Computed values

hydroxyl-terminated α-Al2O3(0001) (bridging OH, 15.3 nm⁻²), ordered monolayer of the silanetriol C11H26O3Si (O-H* + R-Si(OH)3 → O-Si(OH)2R* + H2O, R = undecyl)
functional: r2SCAN+rVV10 on rev-vdW-DF2 geometries
remark: this kind of calculation missed its lab check; the silanes aren't cross-linked
grafting density σ with the lower energy per molecule (tested at 3.41 and 5.11): 3.41 molecules/nm²

clean TiN(100) surface, ordered monolayer of the phosphonic acid C12H11O3P (R-PO(OH)2 → RPO3H* + ½ H2, R = biphenyl-4-yl)
functional: rev-vdW-DF2
remark: this kind of calculation missed its lab check
surface density that minimises the energy per adsorbed molecule (3.2, 3.74 and 4.48 compared): 3.74 molecules/nm²

clean monoclinic HfO2(001), ordered monolayer of the phosphonic acid C2H7O3P (R-PO(OH)2 → RPO3H* + H*, R = ethyl, H* on a surface anion)
functional: r2SCAN+rVV10 on rev-vdW-DF2 geometries
remark: this kind of calculation missed its lab check; at one density or more, protons moved, so the layer isn't quite the equation's product; at one density or more, includes a rearrangement of the surface
grafting density σ with the lower energy per molecule (tested at 2.53 and 3.79): 2.53 molecules/nm²

pristine Cu(111), ordered monolayer of the thiol C11H24OS (R-SH → RS* + ½ H2, R = 11-hydroxyundecyl)
functional: r2SCAN+rVV10 on rev-vdW-DF2 geometries
remark: this kind of calculation missed its lab check; without the metal adatoms that real thiolates bind
surface density that minimises the energy per adsorbed molecule (3.64, 4.55 and 5.21 compared): 3.64 molecules/nm²

clean Cu2O(111) surface, ordered monolayer of the thiol C6H5F9S (R-SH → RS* + H*, R = 1H,1H,2H,2H-perfluorohexyl, H* on a surface anion)
functional: r2SCAN+rVV10 on rev-vdW-DF2 geometries
remark: this kind of calculation missed its lab check; a non-stoichiometric surface may be more stable; at one density or more, includes a rearrangement of the surface
surface density that minimises the energy per adsorbed molecule (1.61, 2.15 and 3.23 compared): 1.61 molecules/nm²

hydroxylated α-quartz SiO2(0001) (9.7 geminal silanols/nm²), ordered monolayer of the silanetriol C12H28O3Si (O-H* + R-Si(OH)3 → O-Si(OH)2R* + H2O, R = dodecyl)
functional: BEEF-vdW on rev-vdW-DF2 geometries
remark: this kind of calculation missed its lab check; the silanes aren't cross-linked; at one density or more, includes a rearrangement of the surface
grafting density σ with the lower energy per molecule (tested at 3.25 and 4.87): 3.25 molecules/nm²

clean monoclinic ZrO2(-111), ordered monolayer of the phosphonic acid C18H39O3P (R-PO(OH)2 → RPO3H* + H*, R = octadecyl, H* on a surface anion)
functional: BEEF-vdW on rev-vdW-DF2 geometries
remark: this kind of calculation missed its lab check; at one density or more, a proton has passed between the heads, so the equation gives their average form; at one density or more, protons moved, so the layer isn't quite the equation's product
grafting density σ with the lower energy per molecule (tested at 2.25 and 4.51): 2.25 molecules/nm²

clean monoclinic WO3(001), ordered monolayer of the phosphonic acid C2H7O3P (R-PO(OH)2 → RPO3H* + H*, R = ethyl, H* on a surface anion)
functional: optB88-vdW on rev-vdW-DF2 geometries
remark: this kind of calculation missed its lab check; at one density or more, protons moved, so the layer isn't quite the equation's product
grafting density σ with the lower energy per molecule (tested at 1.84 and 3.69): 3.69 molecules/nm²